First-principles data

DFT (PBEsol) run on HfTa₄ (C2/m) finished: wavenumber of the lowest-lying optical phonon at the Brillouin zone centre (negative if imaginary) = 54.19 1/cm
r2SCAN meta-GGA run on zinc selenide (ZnSe) (Pmmn) finished: wavenumber of the lowest-lying optical phonon at the Brillouin zone centre (negative if imaginary) = 39.71 1/cm, average lattice thermal conductivity at 300 K = 4.174 W/m-K, mean κ_lat of the monoisotopic crystal at T = 300 K = 4.252 W/m-K [measured: ZnSe (sphalerite, F-43m): thermal conductivity 19 W/(m K)]
PET-OMAD-S+D3(BJ) (machine-learned potential) run on RbSrSbCl6 (P312), on the lattice of RbCaSbCl6 (remark: doubtful: it relaxed to a cell whose proportions differ from the given one's by over 8%) finished: wavenumber of the lowest-lying optical phonon at the Brillouin zone centre (negative if imaginary) = -36.32 1/cm
EAM (force field) run on CoCu₅ (Cmmm) finished: wavenumber of the lowest-lying optical phonon at the Brillouin zone centre (negative if imaginary) = 149.5 1/cm
PET-OMat-S (machine-learned potential) run on ordered Hg₀.₄Mg₀.₆S₀.₄Te₀.₆ (R3m) finished: wavenumber of the lowest-lying optical phonon at the Brillouin zone centre (negative if imaginary) = 14.42 1/cm
BEEF-vdW run on AsCaP₃Pd₂ (Imm2), (001) plane strained biaxially by -1.2% finished: wavenumber of the lowest-lying optical phonon at the Brillouin zone centre (negative if imaginary) = 27.98 1/cm
EAM (force field) run on Ag₂AuPt (R3m) finished: wavenumber of the lowest-lying optical phonon at the Brillouin zone centre (negative if imaginary) = 44.00 1/cm
PET-OMat-S+D3(BJ) (machine-learned potential) run on AgZn2GaSe4 (I-42m), -1.2% uniaxial strain along [110] finished: wavenumber of the lowest-lying optical phonon at the Brillouin zone centre (negative if imaginary) = 34.64 1/cm
HSE06 hybrid DFT run on Ba₃La (Pmm2) finished: wavenumber of the lowest-lying optical phonon at the Brillouin zone centre (negative if imaginary) = 23.20 1/cm
SevenNet-l3i5 (machine-learned potential) run on ordered InSb₀.₇₅P₀.₂₅ (Cm), +2% uniaxial strain parallel to [001] finished: wavenumber of the lowest-lying optical phonon at the Brillouin zone centre (negative if imaginary) = 33.00 1/cm
DFT (PBEsol) run on ordered K₀.₅Na₀.₅SnCl₃ (R3) finished: wavenumber of the lowest-lying optical phonon at the Brillouin zone centre (negative if imaginary) = 50.48 1/cm, relative permittivity εr (electronic contribution, averaged over directions) = 3.784, n_avg (long-wavelength limit, mean over directions) = 1.945, optical anisotropy Δn (ne − no) = -0.015
MACE-MPA-0 (machine-learned potential) run on Ru6ZnGaSn4 (P6/mmm) finished: wavenumber of the lowest-lying optical phonon at the Brillouin zone centre (negative if imaginary) = -93.20 1/cm
MACE-MPA-0 (machine-learned potential) run on Al₄Ge₂LaNi (R-3m), (0001) plane strained biaxially by +1% finished: wavenumber of the lowest-lying optical phonon at the Brillouin zone centre (negative if imaginary) = 63.64 1/cm
PET-OMat-S (machine-learned potential) run on ordered In₀.₅Al₀.₅BP₂ (Pmm2), pressurized to 5 GPa finished: wavenumber of the lowest-lying optical phonon at the Brillouin zone centre (negative if imaginary) = 77.55 1/cm
HSE06 hybrid DFT run on NbRh₃ (Pm-3m) finished: wavenumber of the lowest-lying optical phonon at the Brillouin zone centre (negative if imaginary) = 149.0 1/cm
PET-OMAD-S (machine-learned potential) run on AlAs₄AuGa₂ (I-42m) finished: wavenumber of the lowest-lying optical phonon at the Brillouin zone centre (negative if imaginary) = 45.34 1/cm
vdW-DF-cx run on S₂Ta₃ (I4/mmm) finished: wavenumber of the lowest-lying optical phonon at the Brillouin zone centre (negative if imaginary) = 68.69 1/cm
r2SCAN meta-GGA run on Cl₆In₂NaY (R3) finished: wavenumber of the lowest-lying optical phonon at the Brillouin zone centre (negative if imaginary) = 27.77 1/cm, relative permittivity εr (electronic contribution, averaged over directions) = 3.346, n_avg (long-wavelength limit, mean over directions) = 1.829, optical anisotropy Δn (ne − no) = -0.015
MACE-MPA-0 (machine-learned potential) run on Ba3Pd3Zn3GaSi2 (Cm) finished: wavenumber of the lowest-lying optical phonon at the Brillouin zone centre (negative if imaginary) = 44.57 1/cm
vdW-DF run on strontium zinc oxide (SrZnO₂) (R-3m) finished: wavenumber of the lowest-lying optical phonon at the Brillouin zone centre (negative if imaginary) = 108.5 1/cm
r2SCAN meta-GGA run on strontium tellurate (SrTeO₄) (R-3m) finished: wavenumber of the lowest-lying optical phonon at the Brillouin zone centre (negative if imaginary) = -93.40 1/cm, relative permittivity εr (electronic contribution, averaged over directions) = 5.474, n_avg (long-wavelength limit, mean over directions) = 2.340
DFT (PBEsol) run on Na4BaP2 (R-3m) finished: wavenumber of the lowest-lying optical phonon at the Brillouin zone centre (negative if imaginary) = 66.94 1/cm
PET-OMat-S (machine-learned potential) run on CaCu2P (I-4m2) finished: wavenumber of the lowest-lying optical phonon at the Brillouin zone centre (negative if imaginary) = 92.57 1/cm
HSE06 hybrid DFT run on AgF₆Pb (P-1), cell parameters taken from AgSnF₆ finished: wavenumber of the lowest-lying optical phonon at the Brillouin zone centre (negative if imaginary) = 62.47 1/cm
PET-OMat-S (machine-learned potential) run on MgPd₂Zr (Fm-3m) finished: wavenumber of the lowest-lying optical phonon at the Brillouin zone centre (negative if imaginary) = 75.07 1/cm
DFT (PBEsol) run on AgIn₅S₈ (P-42m) finished: wavenumber of the lowest-lying optical phonon at the Brillouin zone centre (negative if imaginary) = 40.91 1/cm
DFT (PBEsol) run on ordered Ga₀.₅Al₀.₅P₀.₇₅Sb₀.₂₅ (R3m) finished: wavenumber of the lowest-lying optical phonon at the Brillouin zone centre (negative if imaginary) = 48.28 1/cm, average lattice thermal conductivity at 300 K = 18.11 W/m-K, κL (⊥ c, 300 K) = 21.71 W/m-K, mean κ_lat of the monoisotopic crystal at T = 300 K = 18.52 W/m-K
DFT (PBEsol) run on LiO₆ScSn₂ (R3), cell parameters taken from LiAlSn₂O₆ finished: wavenumber of the lowest-lying optical phonon at the Brillouin zone centre (negative if imaginary) = 181.5 1/cm, relative permittivity εr (electronic contribution, averaged over directions) = 4.373, n_avg (long-wavelength limit, mean over directions) = 2.091, optical anisotropy Δn (ne − no) = -0.039
PET-OMat-S (machine-learned potential) run on Ga₂LaZr₂ (I4/mmm) finished: wavenumber of the lowest-lying optical phonon at the Brillouin zone centre (negative if imaginary) = 80.97 1/cm
rVV10 run on Br₂NbTe₂ (P-1), (001) plane strained biaxially by +3% finished: wavenumber of the lowest-lying optical phonon at the Brillouin zone centre (negative if imaginary) = 49.96 1/cm
HISS run on Z-phase CrNNb, +2% uniaxial strain parallel to [001] finished: wavenumber of the lowest-lying optical phonon at the Brillouin zone centre (negative if imaginary) = 150.5 1/cm
DFT (PBEsol) run on barium zirconate (BaZrO₃) (I4/mcm), (001) plane strained biaxially by +1.5% finished: wavenumber of the lowest-lying optical phonon at the Brillouin zone centre (negative if imaginary) = -61.79 1/cm, relative permittivity εr (electronic contribution, averaged over directions) = 4.935, n_avg (long-wavelength limit, mean over directions) = 2.221, optical anisotropy Δn (ne − no) = 0.009 [measured: unstrained BaZrO3 (Pm-3m): electronic permittivity 4]